Computed values

* Li6VBr4Cl4 (I4/mmm): DFT-PBE net spin moment 0.2 μ_B/atom
* Cd1 Se1 Te1 Zn1 (11-20) surface (P3m1, No. 156), 4.3 Å film: revPBE valence band maximum below the vacuum level 5.6 eV
* Ce2SiGe (Pmn21): MACE-MPA-0 (machine-learned potential) volume 24 Å3/atom
* rocksalt ZnO (110) surface (Fm-3m, No. 225), 12.1 Å film: DFT (r2SCAN) electron affinity (EA) 4.8 eV; vs experiment: ZnO (wurtzite, P63mc): electron affinity = 4.57 eV (298 K)
* PtTe2, (10-10) film, about 14 Å thick, with Se for the outermost Te: DFT-PBE density of states within about 0.2 eV of the Fermi energy 0.437 states/eV per atom
* PbAl2HfO6 (P-3m1), (11-20) surface, 3.5 Å film: hybrid DFT (HSE06) calculated E_gap 3.8 eV
* Al2 Ga1 In1 N4 (Cm, No. 8), neutral vacancy on the N sublattice (site 8 of 8), 32-atom cell, from the pure elements: DFT-PBE E_form 2.9 eV
* O3 Sc2, (0001)-oriented film, about 7 Å thick, with Se for the outermost O: DFT-PBE density of states within about 0.2 eV of the Fermi energy 0.696 states/eV per atom
* Ni1 W1 (P4/mmm, No. 123): DFT-PBEsol volume 13 Å3/atom
* Ge5 Si1 Ta3 (C2, No. 5): DFT-PBE density of states within about 0.2 eV of the Fermi energy 0.387 states/eV per atom
* Pd3 Re2 Ru3 (P-1, No. 2), Fe dopant on a Ru site (next to 5 Pd, 3 Re and 4 Ru), 1 in 12: DFT-PBE energy of substitution 0.0 eV
* FeSi-type AuBe, neutral vacancy on the Au sublattice, 32-atom cell: DFT-PBEsol average outward displacement of the defect's nearest neighbors -0.037 angstrom, largest displacement of a host atom 0.149 angstrom
* Nb2 Ta1 W2 Zr1 (Pmma, No. 51): MACE-MPA-0 (machine-learned potential) formation enthalpy 0.0 eV atom⁻¹
* TaTe2, sheet: DFT-PBEsol (remark: doubtful) density of states within about 0.4 eV of the Fermi energy 0.568 states/eV per atom
* V2AlC MAX phase (P63/mmc), Ga substituting for Al, 1 in 8: SCAN (remark: doubtful: it includes the strain energy of another functional's geometry) energy of substitution 0.0 eV
* C2 Ge1 Si2 Sn1 (P3m1, No. 156): DFT-PBEsol (remark: doubtful) density of states within about 0.4 eV of the Fermi energy 0.123 states/eV per atom
* C3 Hf2 Mo2 (R3m, No. 160), Fe dopant on a Mo site (3-fold site), 1 in 8: DFT-PBEsol cell length a 3.119 angstrom, c-axis lattice parameter 30.09 angstrom, average nearest-neighbor distance at the 3-coordinate dopant site 1.980 angstrom, per-atom volume change ΔV/V0 -1.301 %
* Ge1 O6 Ti2 (C2, No. 5): LAK (remark: doubtful) hole effective mass (harmonic mean over directions) 2.721 m_0
* Al1 Ga1 In4 P6 (Pm, No. 6), neutral interstitial H, 24-atom cell, from the pure elements: DFT-PBEsol (remark: doubtful: it includes the strain energy of another functional's geometry) E_form 1.4 eV
* V3B4 (Immm), (100) surface, 5.9 Å film: DFT (r2SCAN) density of states within about 0.2 eV of the Fermi energy 0.479 states/eV per atom
* Al1 Ga1 Ni8 Y2 (Cmmm, No. 65): DFT-PBEsol cell length a 4.931 angstrom, lattice parameter b 8.352 angstrom, c-axis lattice parameter 7.931 angstrom
* ordered In0.5Al0.5N (11-20) surface (R3m, No. 160), 8.3 Å film: DFT-PBE specific surface energy 1.4 J/m2
* Cd1 O1 (110) surface (F-43m, No. 216), 5.4 Å film: DFT (r2SCAN) valence band maximum below the vacuum level 5.7 eV
* Br1 Co1 S1 (Pmmn, No. 59): rVV10 density of states within about 0.2 eV of the Fermi energy 0.274 states/eV per atom
* Ni2Au (C2/m), (100) surface, 6.5 Å film: DFT-PBE workfunction 5.1 eV
* Ge1 N4 Si2 (Pm, No. 6), neutral vacancy on the Ge sublattice (site 2 of 2), 42-atom cell: DFT (r2SCAN) total spin magnetic moment of the cell 4 Bohr magnetons, largest local spin magnetic moment μ_spin 0.659 Bohr magnetons
* Pt2 S2 Se4 Ti1 (P3m1, No. 156), neutral vacancy on the Ti sublattice, 36-atom cell, from the pure elements: PBE+D3(BJ) E_form 5.3 eV
* half-Heusler YNiSb: r2SCAN+rVV10 conduction-band effective mass 0.76 m_0
* SnGe4 (Cm), Sb substituting for Sn (site 1 of 2), 1 in 6: PET-OMAD-S (machine-learned potential) energy of substitution 0.4 eV
* AuAlAsBr (Cc), (010) surface, 18.2 Å film: DFT-PBEsol electron affinity (EA) 3.6 eV
* Co1 Cr1 Fe1 Si1 (110) surface (F-43m, No. 216), 8.0 Å film: revPBE (remark: doubtful: it includes the strain energy of another functional's geometry) specific surface energy 2.2 J/m2
* ordered PtGe0.5Si0.5 (Pm, No. 6): DFT (r2SCAN) density of states within about 0.4 eV of the Fermi energy 0.237 states/eV per atom